bond-breaking step CH2OH* → CH2* + OH* on the Mo/Si-terminated (110) slab of tetragonal MoSi2 by optB88-vdW//rev-vdW-DF2 (remark: not checked against measurements) -> ΔE_rxn (species adsorbed separately) -1.22 eV
diamond cubic Si [Fd-3m], Au on Si's site next to interstitial Na, charge -1, spin 1/2, about C1 symmetry, nucleus: Si with 4 Si at 2.36 to 2.37 Å, 3.84 Å from the atom with the most spin by HSE06 hybrid DFT (remark: the isotropic part lacks core polarization) -> eigenvalue of A(²⁹Si) closest to zero -22.4 MHz, middle principal silicon-29 HFC value by magnitude -23.1 MHz, ²⁹Si A-tensor eigenvalue of greatest magnitude -35.0 MHz
amorphous InGaO_x (In/Ga = 1/5), O atom (of a hydroxyl; neighbours Ga at 1.97 Å (which has 5 O), Ga at 2.09 Å (5 O), Ga at 2.25 Å (5 O); H at 0.964 Å; 0.96 Å from the defect) at interstitial H (charge -1; as a hydroxyl; nearest metals Ga at 2.6 Å, Ga at 2.6 Å, Ga at 2.8 Å, Ga at 2.8 Å and In at 3.0 Å) by LAK ΔSCF on r²SCAN geometries (remark: a learned potential made the glass; the structure isn't a minimum in HSE06; metals trap two of the electrons, and in HSE06 such forms are almost never as stable as charge +1; includes a lasting rearrangement of the glass; without the cell's charged background, about 0.2 eV higher per unit of positive charge) -> core-electron binding energy shift ΔCEBE of O 1s from the O mean in the defect-free film 1.66 eV
gaseous BH(CO), name: carbonylhydridoboron by binary-encounter-Bethe (BEB) theory on G0W0 levels//ωB97X-D3(BJ) (remark: not checked against measurements) -> kiz (Maxwellian, Te = 2 eV) 1.6e-16 m³/s, kiz (Maxwellian, Te = 3 eV) 1.1e-15 m³/s, kiz (Maxwellian, Te = 5 eV) 6.9e-15 m³/s, kiz (Maxwellian, Te = 10 eV) 3.6e-14 m³/s